DFT results

## Hg3PbSeTe3 (P4/mmm, #123)
PBEsol results
volume per atom: 27.6 Å³ per atom

## ZnCdS2 (R3m, #160)
mBJ results
calculated energy gap: 2.81 eV

## TaTi2KO6 (P4mm, #99), external pressure of 10 GPa
AM05 results
remark: not the ground state
magnetic moment per atom: 0.14 μ_B/atom

## Sn5Ge3C2 (Cm, #8)
PBE results
volume per atom: 23.7 Å³ per atom

## half-Heusler YPdBi (F-43m)
BLYP results
remark: without LO-TO splitting
top zone-centre optical mode: 140 cm⁻¹

## HgZn4Se4Te (Imm2), +2.4% biaxial strain in the (001) plane, other dimensions held
PET-OMAD-S (machine-learned potential) results
energy difference ΔE with respect to the unstrained lattice: 10.37 meV per atom
direction-averaged in-plane stress σ_ip (positive for tension): 2.653 GPa

## Zn2HgCd3Se6 (Cm, #8)
r2SCAN results
volume per atom: 26.9 Å³ per atom

## alpha-MgCl2 (R-3m)
r2SCAN+D3(BJ)-ATM results
elastic stiffness constant C33: 22.57 GPa
elastic stiffness constant C44: 5.20 GPa
Poisson's ratio ν_H in the Hill approximation: 0.254

## GaBNAs (P-6m2, #187), external pressure of 1 GPa
PBE+D3(BJ) results
volume per atom: 16.1 Å³ per atom

## Mg14SiBi (Amm2), +1.5% biaxial strain in the (001) plane, other dimensions held
PET-OMAD-S (machine-learned potential) results
energy difference ΔE with respect to the unstrained lattice: 2.714 meV per atom
direction-averaged in-plane stress σ_ip (positive for tension): 1.262 GPa

## Ta2O5 (Cmmm, #65)
WC results
relative energy vs. the Pmmn polymorph: 0.18 meV per atom

## Ti2W2S3Se5 (P3m1, #156)
LDA results
density of states N(E) averaged over approximately E_F ± 0.4 eV: 0.309 states/eV per atom

## AlGa2P3 (Imm2, #44)
HSE06@PBE results
calculated minimum direct band gap: 2.809 eV

## BiScLa2O6 (Fm-3m, #225)
PBEsol results
volume per atom: 15.1 Å³ per atom

## Fe2In2CSe (P4mm, #99)
PBE results
density of states N(E) averaged over approximately E_F ± 0.2 eV: 0.518 states/eV per atom

## ScNi5 (P6/mmm)
LDA results
calculated energy gap: 0.00 eV